Computed values

the reaction MoO2Br2(g) + 3 H2(g) → Mo(s) + 2 HBr(g) + 2 H2O(g) by ωB97M(2) with measured sublimation enthalpies (remark: the same calculation in ωB97M-V missed its lab check) → reaction enthalpy at 298 K 0.00 eV
O vacancy near the SiO2/Si0.5Ge0.5(001) interface, Si0.5Ge0.5 coherently strained to Si, interface 2, depth 0.7 Å into a-SiO2, 2 silicon neighbors by r2SCAN (remark: one site in one model; one charge is only metastable; includes a wider rearrangement of the stack; the carrier is trapped on other atoms nearby; the same calculation in HSE06 missed its lab check) → transition level above valence band of Si0.5Ge0.5 (0/-1) 1.84 eV
2H-MoS2 (P63/mmc) with Br on 6.25% of the S sites (2.3×10²¹ cm⁻³), bulk layered crystal, periodic array of neutral dopants, at the undoped r2SCAN+rVV10 lattice, no spin-orbit coupling by r2SCAN on r2SCAN+rVV10 geometries (remark: not checked against measurements; its carriers are neither clearly free nor bound) → shift on doping of the lowest level into which the conduction band edge splits -0.438 eV, spectral weight of the lowest level into which the conduction band edge splits 23 %, shift on doping of the second-lowest level into which the conduction band edge splits -0.185 eV, spectral weight of the second-lowest level into which the conduction band edge splits 30 %, shift on doping of the third-lowest level into which the conduction band edge splits -0.067 eV, spectral weight of the third-lowest level into which the conduction band edge splits 27 %
dissociative ionization of gaseous CHClI2 into CHI2 + Cl⁺ + 2 e⁻ by electron impact by B2GP-PLYP-D3(BJ)//ωB97X-D3(BJ) (remark: this method's mean absolute error is over its lab check's limit) → thermochemical threshold energy at 0 K 15.95 eV
amorphous ternary oxide containing indium and zinc in a mole ratio of 2 to 1, O atom (bonded to 2 In and 2 Zn; 2.89 Å from the defect) at interstitial H (charge +1; as a hydroxyl; nearest metals Zn at 2.7 Å, In at 2.7 Å, In at 2.9 Å, Zn at 3.0 Å and In at 3.2 Å) by LAK on r2SCAN geometries (remark: such values missed their lab check; a learned potential made the glass) → quadrupole coupling C_Q of ¹⁷O -1.15 MHz
tin–cesium neutral-atom pair in isolation, unrestricted formalism, lowest electronic state obtained by scalar-relativistic LDA (remark: unlike r2SCAN's) → net number of unpaired spins (0.35 Å apart) 1, net number of unpaired spins (2.6 Å apart) 1
silicon (100) surface in the 2×1 reconstruction with one hydrogen atom at each end of every dimer, etch step (*Si)2(*SiH)SiH + HCl(g) → (*Si)2SiHCl + *SiH2 (HCl breaking the Si-Si dimer bond; biaxially strained by -2%), simulation cell of 1.14 nm² by r2SCAN+rVV10 → change in the cell's outward dipole (at the transition state, from the surface before the step) -0.49 e Å, Hirshfeld charge of the reacting Cl atom (at the transition state) -0.26 e, Hirshfeld charge of the reacting H atom (at the transition state) -0.04 e, change in the cell's outward dipole (with the products adsorbed, from the surface before the step) -0.12 e Å
PtAl2 (Fm-3m), C1 (fluorite) structure, fully relaxed tensile deformation in the [110] direction by RPBE (remark: the same calculation in r2SCAN missed its lab check; in r2SCAN an instability sets in before the peak) → ideal tensile strength (first peak of the true stress) 21.0 GPa